With a fit to the RPA's screening (on r2SCAN's bands), we obtain for CaPa2CO4 (space group R-3m) an inverse range of the screening of 1.41 Å⁻¹. With a fit to the RPA's screening (on r2SCAN's bands), we obtain for cubic dicalcium silicide (Ca$_{2}$Si) (space group No. 225) an inverse range of the screening of 1.12 Å⁻¹. With a fit to the RPA's screening (on r2SCAN's bands), we obtain for NbKrF7 (space group P21/c) an inverse range of the screening of 1.33 Å⁻¹. With a fit to the RPA's screening (on r2SCAN's bands), we obtain for InAl4N5 (space group Cmc21) an inverse range of the screening of 1.37 Å⁻¹.